| Compound | Case | Functional | Remark | Result |
|---|---|---|---|---|
| Cu(111) (clean surface) | reaction HfCp(OMe)3 → Hf(C5H5)(OMe)2* + OMe* (HfCp(OMe)3 = (cyclopentadienyl)trimethoxohafnium) at a full inhibitor layer of butanethiol (bound by BuSH → C4H9S* + ½ H2; 6.1 per nm²), 1.48 nm² surface unit cell, gas-phase pressure of 10 Pa | transition-state theory on r2SCAN+rVV10 | not checked against measurements; a surface atom is drawn up, over an unknown barrier; from a constrained structure, not a true saddle; with estimated vibrations | log10 of the frequency factor for reaction of the adsorbed molecule in s⁻¹ at 250 °C 10.5; lg(k/s⁻¹) for the reaction starting from the adsorbed state, 250 °C -28.9 |
| Ru(0001) (clean surface) | reaction Ru(tmm)(CO)3 → Ru(tmm)(CO)2* + CO* (Ru(tmm)(CO)3 = tricarbonyl(trimethylenemethane)ruthenium) at a full inhibitor layer of octylphosphonic acid (bound by OctPO3H2 → PC8H18O3* + ½ H2; 5.7 per nm²), 1.57 nm² surface unit cell, gas-phase pressure of 10 Pa | transition-state theory on r2SCAN+rVV10 | not checked against measurements; a surface atom is drawn up, over an unknown barrier; an inhibitor lifts off the surface, over an unknown barrier; from a constrained structure, not a true saddle; includes a rearrangement of the surface; other bonds change too; the top may be a constrained point on the way into the layer; with estimated vibrations | log10 of the frequency factor for reaction of the adsorbed molecule in s⁻¹ at 250 °C 12.5; lg(k/s⁻¹) for the reaction starting from the adsorbed state, 250 °C -64.3 |
| amorphous HfO2 with 6.7 F per nm² | reaction MoO2Cl2 → MoO2Cl* + Cl* at a full inhibitor layer of (dimethylamino)trimethylsilane (bound by SiMe3(NMe2) + F* → C2H6N* + SiC3H9F; 2.5 per nm²), less one molecule per cell,, 1.19 nm² cell, gas at 10 Pa | transition-state theory on r2SCAN+rVV10 | not checked against measurements; one patch of a glass that a learned potential made; the slab has a lower form; with estimated vibrations | log10 of the frequency factor for reaction of the adsorbed molecule in s⁻¹ at 400 °C 13.2; lg(k/s⁻¹) for the reaction starting from the adsorbed state, 400 °C 6.8 |
| bare W(110) | reaction HfCl4 → HfCl3* + Cl* at a full inhibitor layer of butanethiol (bound by BuSH → C4H9S* + ½ H2; 6.1 per nm²), less one molecule per cell,, 1.48 nm² cell, gas at 10 Pa | transition-state theory on r2SCAN+rVV10 | not checked against measurements; from a constrained structure, not a true saddle; the inhibitors move aside, over an unknown barrier; the reference layer relaxed to a lower form; the top may be a constrained point on the way into the layer; the top of the way in, as none of the reaction's own was located; with estimated vibrations | log10 of the frequency factor for reaction of the adsorbed molecule in s⁻¹ at 250 °C 12.1; lg(k/s⁻¹) for the reaction starting from the adsorbed state, 250 °C 2.3 |
| amorphous SiO2 with 4.1 OH per nm² | reaction O-H* + AlMe2(OiPr) → O-AlMe(OiPr)* + CH4 (AlMe2(OiPr) = isopropoxodimethylaluminium) at a full inhibitor layer of bis(dimethylamino)dimethylsilane (bound by SiMe2(NMe2)2 + H* → SiC4H12N* + C2H7N; 2.1 per nm²), 1.45 nm² cell, gas at 10 Pa | transition-state theory on r2SCAN+rVV10 | not checked against measurements; one patch of a glass that a learned potential made; the slab has a lower form; with estimated vibrations | log10 of the frequency factor for reaction of the adsorbed molecule in s⁻¹ at 250 °C 14.4 |
| bare TiN(100) | reaction [C4H7O2]* + Ru(EtCp)2 → EtCp* + [C4H7O2]Ru(EtCp)* (Ru(EtCp)2 = bis(ethylcyclopentadienyl)ruthenium) at a full inhibitor layer of butanoic acid (bound by nPrCOOH → C4H7O2* + ½ H2; 5.6 per nm²), 1.78 nm² cell, gas at 10 Pa | transition-state theory on r2SCAN+rVV10 | not checked against measurements; from a constrained structure, not a true saddle; with estimated vibrations | log10 of the frequency factor for reaction of the adsorbed molecule in s⁻¹ at 250 °C 13.5; lg(k/s⁻¹) for the reaction starting from the adsorbed state, 250 °C -61.8 |